First-principles data

Q: What does r2SCAN meta-GGA give for LuBi2ReO8 [P1, triclinic]?
A: The ΔEf is -2.00 eV per atom.

Q: What does r2SCAN meta-GGA give for K3InSiS4 [P21, monoclinic]?
A: The ΔEf is -1.16 eV per atom.

Q: What does DFT (PBE) give for Mg4Cd2In2Te [I4/mmm, tetragonal]?
A: The ΔEf is -0.13 eV per atom.

Task: estimate the r2SCAN+rVV10 result for Li4HgSb2 [R-3m].
Answer: ΔEf -0.48 eV per atom

Task: estimate the r2SCAN meta-GGA result for YCoNiB2 [I-4m2].
Answer: ΔEf -0.51 eV per atom

Task: estimate the PBE0 result for ordered Mg0.5Zn1.5TiO4 [C2/c, monoclinic].
Answer: ΔEf -2.45 eV per atom

Q: What does r2SCAN meta-GGA give for Pt2InSb [Pbcm, orthorhombic]?
A: The ΔEf is -0.56 eV per atom.

Q: What does r2SCAN meta-GGA give for KBaTeBr [R3m, rhombohedral]?
A: The ΔEf is -1.97 eV per atom.

Task: estimate the r2SCAN meta-GGA result for MgMnSeS [Pna21, orthorhombic].
Answer: ΔEf -1.29 eV per atom

Q: What does r2SCAN meta-GGA give for CaMgZnN2 [P3m1, trigonal]?
A: The ΔEf is -0.79 eV per atom.

Task: estimate the r2SCAN+rVV10 result for Li2Si3O7 [Pbcm, orthorhombic].
Answer: ΔEf -2.91 eV per atom

Q: What does r2SCAN meta-GGA give for CaThSe2 [I41/amd, tetragonal]?
A: The ΔEf is -1.93 eV per atom.

Q: What does r2SCAN+D4 give for MoAsTe [R-3m, rhombohedral]?
A: The ΔEf is -0.27 eV per atom.

Task: estimate the r2SCAN+rVV10 result for Pb3SnSe3I2 [R3m].
Answer: ΔEf -0.61 eV per atom

Q: What does HSE06 hybrid DFT give for RbTlH2S2 [Pm]?
A: The ΔEf is -0.55 eV per atom.

Task: estimate the r2SCAN meta-GGA result for SrCu2(BO3)2 [I-42m, tetragonal].
Answer: ΔEf -2.10 eV per atom